Calculations on an O atom (bonded to 1 Ga and 3 Zn; to 1 In and 3 Zn without the defect; 2.50 Å from the defect) at an O vacancy (charge 0; the missing O was bonded to 2 In and 1 Ga; nearest metals Ga at 1.1 Å, In at 2.0 Å, In at 3.0 Å, Zn at 3.2 Å and In at 3.6 Å) in a-InGaZnO4 (cooling rate 270 K/ps) with LAK on r2SCAN geometries (remark: such values missed their lab check; a learned potential made the glass; includes a lasting rearrangement of the glass) yield a ¹⁷O quadrupolar coupling constant C_Q of 1.56 MHz.